Simulation summary

orthorhombic Ga7BAs4Sb4 (Amm2, no. 38), iron incorporated on the gallium sublattice (site 3 of 5), 1 in 14 / PBEsol0 (remark: doubtful: the moment doesn't fit the electron count, so bands are partly filled on this k-mesh) / computed largest spacing between adjacent energy levels near the Fermi level: 0.598 eV / computed ε(lowest unoccupied) − ε(highest occupied): 0.000 eV / net spin magnetization integrated over the cell: 3.25 μB / highest spin magnetic moment among all atomic sites: 3.349 μB
monoclinic Pd2Au (C2/c, no. 15), (001) face, 4.6 Å film / DFT-PBEsol / specific surface energy: 1.38 J m⁻²
KLaHfZrO6 (Cm) / DFT (LDA) (remark: doubtful: it includes the strain energy of another functional's geometry) / energy of mixing ΔE_mix (reference states: KLaZr2O6 and KLaHf2O6, both in space group C2/m): -0.229 meV atom⁻¹
Cs2InBiI6 (R-3) / DFT-HSE06 / a-axis length: 9.042 angstrom / c-axis length: 21.30 angstrom / mass per unit volume: 4.463 g/cm³ / ⟨dNN⟩: 3.284 angstrom / shortest interatomic distance: 3.082 angstrom
monoclinic La2Ni3Ga2 (P21/m, no. 11) / r2SCAN+rVV10 / electronic density of states near the Fermi level (within about 0.4 eV): 0.649 states/eV per atom
cubic CsRbCa2H6 (Fm-3m, no. 225) / vdW-DF / reciprocal of the direction-averaged inverse hole effective mass: 1.270 m₀ / arithmetic mean of the Voigt and Reuss shear moduli: 19.19 GPa / Young's modulus E in the Hill approximation: 44.89 GPa / maximum zone-centre vibrational frequency of the computational cell: 1230 cm^-1 / energy of mixing ΔE_mix (reference states: RbCaH3 and CsCaH3, both in space group Pm-3m): 1.483 meV atom⁻¹ / Poisson's ratio (Hill): 0.170
monoclinic Tl2ReBr6 (C2/m, no. 12) / vdW-DF2 (remark: not the ground state; doubtful: it includes the strain energy of another functional's geometry) / formation enthalpy: -0.82 eV atom⁻¹
hexagonal Y3Rh2AuIn3 (P-62m, no. 189), cadmium incorporated on the indium sublattice, 11.1% Cd / DFT-r2SCAN (remark: doubtful: differences from other cells or methods may come from unequal k-meshes, smearings or other settings) / ⟨dNN⟩ (dopant site, 4-fold coordination): 2.843 angstrom
rhombohedral GaSF (R3m, no. 160) / HISS / computed Eg: 5.18 eV
trigonal Au3Cu4InSn8 (P3m1, no. 156), neutral copper vacancy (site 2 of 4), 48-atom cell, from the pure elements / PET-OMAD-S (machine-learned potential) / formation energy: 0.36 eV
tetragonal SrMgAl3 (I-4m2, no. 119), neutral aluminum self-interstitial, 45-atom cell, from the pure elements / DFT-r2SCAN (remark: doubtful) / formation energy: 2.11 eV
tetragonal ordered Ti2Ge0.5Si0.5 (P4/mcc, no. 124) / MACE-MPA-0 (machine-learned potential) / volume per atom: 15.8 A^3/atom